{"formula": "Ga3IrSc", "sg": "#221", "xc": "r²SCAN", "average QTAIM charge of Sc [e]": 1.51, "average QTAIM charge of Ir [e]": -1.59, "average QTAIM charge of Ga [e]": 0.03}